Compound, System, Theory, Remark, Result
amorphous In-Ga-Zn oxide (In:Ga:Zn = 5:1:3), "O atom (bonded to 2 In and 2 Zn; 3.25 Å from the defect) at interstitial H (charge -1; as H on metal; nearest metals In at 1.9 Å, In at 2.1 Å, Ga at 2.2 Å, Zn at 3.0 Å and Zn at 3.1 Å)", LAK on r²SCAN geometries, such values missed their lab check; a learned potential made the glass; usually not the lowest form at this charge, quadrupole coupling C_Q of ¹⁷O -3.64 MHz
amorphous oxide of In and Zn in the atomic ratio 1:2, "O atom (bonded to 1 In and 3 Zn; 3.19 Å from the defect) at interstitial H (charge +1; as a hydroxyl; nearest metals Zn at 2.4 Å, Zn at 2.6 Å, Zn at 2.6 Å, In at 2.7 Å and In at 2.8 Å)", LAK on r²SCAN geometries, such values missed their lab check; a learned potential made the glass, quadrupole coupling C_Q of ¹⁷O 2.12 MHz
amorphous oxide of Ga and Zn in the atomic ratio 1:1, "O atom (neighbours Ga at 1.83 Å (which has 5 O), Ga at 1.88 Å (5 O), Zn at 1.93 Å (5 O); 3.88 Å from the defect) at interstitial H (charge -1; as H on metal; nearest metals Zn at 1.6 Å, Ga at 2.2 Å, Ga at 2.4 Å, Ga at 2.9 Å and Ga at 3.0 Å)", r2SCAN meta-GGA, such values missed their lab check; a learned potential made the glass; usually not the lowest form at this charge, quadrupole coupling C_Q of ¹⁷O 4.06 MHz; field-gradient asymmetry η 0.81
amorphous InGaZnO4 (cooled at 270 K/ps), "O atom (bonded to 1 In and 2 Ga; 3.05 Å from the defect) at interstitial H (charge +1; as a hydroxyl; nearest metals Ga at 2.3 Å, Zn at 2.5 Å, Zn at 2.7 Å, In at 2.8 Å and In at 3.5 Å)", LAK on r²SCAN geometries, such values missed their lab check; a learned potential made the glass; includes a lasting rearrangement of the glass, quadrupole coupling C_Q of ¹⁷O 5.22 MHz
amorphous oxide of In and Zn in the atomic ratio 1:3, "O atom (bonded to 2 In and 2 Zn at 1.93 to 2.31 Å), defect-free, melt-quenched sample 4", r2SCAN meta-GGA, such values missed their lab check; a learned potential made the glass, quadrupole coupling C_Q of ¹⁷O 2.08 MHz; field-gradient asymmetry η 0.52
amorphous oxide of In and Ga in the atomic ratio 3:1, "O atom (bonded to 2 In and 1 Ga; 2.62 Å from the defect) at interstitial H (charge +1; as a hydroxyl; nearest metals In at 2.5 Å, In at 2.7 Å, In at 2.7 Å, In at 2.9 Å and In at 3.2 Å)", r2SCAN meta-GGA, such values missed their lab check; a learned potential made the glass, quadrupole coupling C_Q of ¹⁷O -2.26 MHz; field-gradient asymmetry η 0.69
amorphous oxide of In and Ga in the atomic ratio 1:1, "O atom (bonded to 2 In and 1 Ga; 3.96 Å from the defect) at interstitial H (charge +1; as a hydroxyl; nearest metals In at 2.6 Å, Ga at 2.8 Å, In at 2.8 Å, Ga at 3.0 Å and Ga at 3.0 Å)", r2SCAN meta-GGA, such values missed their lab check; a learned potential made the glass, quadrupole coupling C_Q of ¹⁷O 5.38 MHz; field-gradient asymmetry η 0.16
amorphous oxide of Ga and Zn in the atomic ratio 2:1, "O atom (bonded to 2 Ga and 1 Zn at 1.84 to 1.95 Å), defect-free, melt-quenched sample 2", HSE06 on r²SCAN geometries, such values missed their lab check; a learned potential made the glass, quadrupole coupling C_Q of ¹⁷O 4.59 MHz
amorphous In-Ga-Zn oxide (In:Ga:Zn = 4:2:3), "O atom (bonded to 3 In; 2.83 Å from the defect) at an O vacancy (charge 0; the missing O was bonded to 4 In; nearest metals In at 2.2 Å, In at 2.2 Å, In at 2.4 Å, In at 2.4 Å and In at 3.1 Å)", HSE06 on r²SCAN geometries, such values missed their lab check; a learned potential made the glass, quadrupole coupling C_Q of ¹⁷O 5.37 MHz
amorphous In-Ga-Zn oxide (In:Ga:Zn = 3:1:2), "O atom (bonded to 2 In and 1 Ga; 3.53 Å from the defect) at an O vacancy holding two H (charge +2; as one H on metal and a hydroxyl; the missing O was bonded to 4 In; nearest metals In at 2.0 Å, In at 2.2 Å, In at 2.3 Å, In at 2.5 Å and Ga at 3.5 Å)", LAK on r²SCAN geometries, such values missed their lab check; a learned potential made the glass; includes a lasting rearrangement of the glass, quadrupole coupling C_Q of ¹⁷O 4.76 MHz
amorphous phase of In-Ga-Zn-O with 3:1:1 cation stoichiometry, "O atom (bonded to 2 In and 2 Ga; to 1 In and 2 Ga without the defect; 3.44 Å from the defect) at an O vacancy (charge +2; the missing O was bonded to 2 In and 2 Zn; nearest metals Zn at 2.2 Å, In at 2.4 Å, In at 2.5 Å, Zn at 2.7 Å and Ga at 3.4 Å)", LAK on r²SCAN geometries, such values missed their lab check; a learned potential made the glass, quadrupole coupling C_Q of ¹⁷O 2.38 MHz
amorphous phase of In-Ga-Zn-O with 2:2:1 cation stoichiometry, "O atom (bonded to 1 In, 1 Ga and 2 Zn at 1.84 to 2.39 Å), defect-free, melt-quenched sample 4", r2SCAN meta-GGA, such values missed their lab check; a learned potential made the glass, quadrupole coupling C_Q of ¹⁷O -3.15 MHz; field-gradient asymmetry η 0.63